GaI3O9 in P63, No. 173, on the lattice of AlI3O9
functional: r²SCAN
remark: without LO-TO splitting
ω_max(Γ): 831 cm⁻¹

Ga2BC2 in I4/mmm, No. 139
functional: GGA-PBEsol
remark: without LO-TO splitting
ω_max(Γ): 1528 cm⁻¹